WSi₂ (space group I4/mmm), Al diffusing interstitially by RPBE on r²SCAN geometries (remark: not checked against measurements; may not be converged with the cell's size) => dissolution energy of Al at the rate-limiting saddle point (reference: bulk aluminum) 6.57 eV